Computed values

monoclinic Y2SnTe4 in C2/m, at 300 K
functional: r2SCAN+rVV10
cutoff frequency for 50% of the phonon heat transport: 30 cm-1
cutoff frequency for 90% of the phonon heat transport: 92 cm-1

orthorhombic PtCr2O6 in Pnnm, at 600 K
functional: r2SCAN+U
cutoff frequency for 50% of the phonon heat transport: 76 cm-1
cutoff frequency for 90% of the phonon heat transport: 206 cm-1

TbRhO3 in Pnma, at 600 K
functional: r²SCAN
cutoff frequency for 50% of the phonon heat transport: 70 cm-1
cutoff frequency for 90% of the phonon heat transport: 382 cm-1

triclinic MnSc2VO6 in P1, at 600 K
functional: r2SCAN+U
cutoff frequency for 50% of the phonon heat transport: 74 cm-1
cutoff frequency for 90% of the phonon heat transport: 196 cm-1

orthorhombic Sr2MnHfS5 in Cmc2_1, at 600 K
functional: r²SCAN
cutoff frequency for 50% of the phonon heat transport: 37 cm-1
cutoff frequency for 90% of the phonon heat transport: 127 cm-1

orthorhombic BaMnO2Se in Cmcm, at 600 K
functional: r²SCAN
cutoff frequency for 50% of the phonon heat transport: 76 cm-1
cutoff frequency for 90% of the phonon heat transport: 322 cm-1

orthorhombic Na2BaAl4Si4O16 in Iba2, at 300 K
functional: r²SCAN
cutoff frequency for 50% of the phonon heat transport: 52 cm-1
cutoff frequency for 90% of the phonon heat transport: 265 cm-1

monoclinic cobalt monogermanide, at 600 K
functional: r²SCAN
cutoff frequency for 50% of the phonon heat transport: 67 cm-1
cutoff frequency for 90% of the phonon heat transport: 203 cm-1

monoclinic BaCo2Sn2O7 in C2/m, at 300 K
functional: r2SCAN+U
cutoff frequency for 50% of the phonon heat transport: 64 cm-1
cutoff frequency for 90% of the phonon heat transport: 262 cm-1

trigonal YRhTeO6 in P-31c, at 600 K
functional: r²SCAN
cutoff frequency for 50% of the phonon heat transport: 75 cm-1
cutoff frequency for 90% of the phonon heat transport: 190 cm-1

cubic In3AlSb4 in P-43m, at 600 K
functional: r2SCAN+rVV10
cutoff frequency for 50% of the phonon heat transport: 31 cm-1
cutoff frequency for 90% of the phonon heat transport: 67 cm-1

Ga2Se2S in Cc, at 600 K
functional: r²SCAN
cutoff frequency for 50% of the phonon heat transport: 29 cm-1
cutoff frequency for 90% of the phonon heat transport: 92 cm-1

orthorhombic Ca2ZnAs2 in Cmc2_1, at 600 K
functional: r²SCAN
cutoff frequency for 50% of the phonon heat transport: 49 cm-1
cutoff frequency for 90% of the phonon heat transport: 143 cm-1

beta-titanium(III) bromide, at 300 K
functional: r2SCAN+U+rVV10
cutoff frequency for 50% of the phonon heat transport: 57 cm-1
cutoff frequency for 90% of the phonon heat transport: 221 cm-1

SrMg2(AsO4)2 in P-1, at 600 K
functional: r²SCAN
cutoff frequency for 50% of the phonon heat transport: 58 cm-1
cutoff frequency for 90% of the phonon heat transport: 177 cm-1

cubic SrCu3Mn4O12 in Im-3, at 600 K
functional: r2SCAN+U
cutoff frequency for 50% of the phonon heat transport: 78 cm-1
cutoff frequency for 90% of the phonon heat transport: 250 cm-1

beta-cerium disulfide, at 300 K
functional: r²SCAN
cutoff frequency for 50% of the phonon heat transport: 51 cm-1
cutoff frequency for 90% of the phonon heat transport: 125 cm-1

orthorhombic BaZn2Si2O7 in Cmcm, at 600 K
functional: r²SCAN
cutoff frequency for 50% of the phonon heat transport: 49 cm-1
cutoff frequency for 90% of the phonon heat transport: 155 cm-1

triclinic Ba2PbO3 in P-1, at 300 K
functional: r²SCAN
cutoff frequency for 50% of the phonon heat transport: 31 cm-1
cutoff frequency for 90% of the phonon heat transport: 120 cm-1

monoclinic GePN3 in P2_1, at 300 K
functional: r²SCAN
cutoff frequency for 50% of the phonon heat transport: 79 cm-1
cutoff frequency for 90% of the phonon heat transport: 154 cm-1

orthorhombic CsNaTiO3 in Cmcm, at 300 K
functional: r²SCAN
cutoff frequency for 50% of the phonon heat transport: 56 cm-1
cutoff frequency for 90% of the phonon heat transport: 415 cm-1

tetragonal CuMg30AlO32 in P4/mmm, at 300 K
functional: r²SCAN
cutoff frequency for 50% of the phonon heat transport: 70 cm-1
cutoff frequency for 90% of the phonon heat transport: 311 cm-1

GeSi2As3 in C2/m, at 600 K
functional: r2SCAN+rVV10
cutoff frequency for 50% of the phonon heat transport: 57 cm-1
cutoff frequency for 90% of the phonon heat transport: 117 cm-1

C6H6NO8PrS in P-1, at 300 K
functional: r2SCAN+rVV10
cutoff frequency for 50% of the phonon heat transport: 47 cm-1
cutoff frequency for 90% of the phonon heat transport: 101 cm-1